crystal  space group  experiment  functional  formation energy from the elements [eV atom⁻¹]
NaO2Cl  C2/c, no. 15  formation enthalpy -307 kJ/mol, or -0.795 eV/atom (298.15 K)  PBEsol+D3  -1.00